Simulation summary

KB2AsO6 (No. 148) by r²SCAN+D3(BJ) => electron band mass 1.01 m_0
Hf2TiSe4S2 (No. 2) by r²SCAN+D3(BJ) (remark: doubtful) => electron band mass 0.61 m_0
In3P2As (No. 186) by DFT-LDA (remark: doubtful: the gap is so narrow that the bands may be inverted) => electron band mass 0.03 m_0
Ag2AsGaO4 (No. 164) by MS-B86bl => electron band mass 0.47 m_0
Ca3Zn5S7Se (No. 156) by r2SCAN meta-GGA => electron band mass 0.24 m_0
cadmium scandium oxide (CdSc2O4) (No. 111) by DFT-LDA => electron band mass 0.47 m_0
Cd8SeTe7 (No. 111) by N12 => electron band mass 0.05 m_0
LaLiOSe (No. 129) by DFT-LDA => electron band mass 0.47 m_0
KMgSbCl6 (P312) by DFT-LDA => electron band mass 1.46 m_0
K2TaSCl5 (No. 107) by rev-vdW-DF2 (remark: doubtful) => electron band mass 1.27 m_0
copper yttrium gallium sulfide (Cu2YGaS4) (No. 82) by GGA-PBEsol => electron band mass 0.27 m_0
BeZnSnPbP4 (I-4) by HISS => electron band mass 0.32 m_0
SbGaO2S (P4mm) by GGA-PBEsol => electron band mass 0.30 m_0
NaCdSb (P63/mmc) by r2SCAN meta-GGA => electron band mass 0.06 m_0
KNaLi2Be4Sb2P2 (Cm) by r2SCAN meta-GGA (remark: doubtful: the gap is so narrow that the bands may be inverted) => electron band mass 0.50 m_0
magnesium cadmium mercury telluride (MgCdHgTe3) (No. 115) by TASK => electron band mass 0.15 m_0
RbFeO6Cl (P312) by GGA-PBEsol (remark: doubtful: the gap is so narrow that the bands may be inverted) => electron band mass 3.66 m_0
CsK3Zn2Se4 (Cm) by EV93 => electron band mass 0.29 m_0
ScHOSe (P21/m) by r2SCAN meta-GGA => electron band mass 1.25 m_0
SnCd4SeTe4 (No. 160) by PBEsol+D3(BJ) => electron band mass 0.27 m_0
indium gallium aluminum arsenide (InGa2Al2As5) (No. 119) by r2SCAN meta-GGA => electron band mass 0.08 m_0
Al4AsSb3 (No. 25) by r2SCAN meta-GGA => electron band mass 0.22 m_0
yttrium silver oxide (Y3AgO6) (No. 10) by r2SCAN meta-GGA => electron band mass 1.12 m_0
MgPb2S3 (Immm) by GGA-PBEsol => electron band mass 0.24 m_0